Calculated properties

crystal	case	functional	remark	result
gaseous ZrCpBr2	name: dibromo(cyclopentadienyl)zirconium	CCSD(T)//ωB97X-D3(BJ)	not checked against measurements	vertical IP 6.92 eV; AIE 6.88 eV; EA (vertical) 0.86 eV
gaseous S(OiPr)2	name: diisopropoxosulfur	ωB97M-V//ωB97X-D3(BJ)	not checked against measurements	vertical IP 8.35 eV; AIE 7.64 eV; EA (adiabatic) 0.07 eV; vertical electron detachment energy of the anion 2.55 eV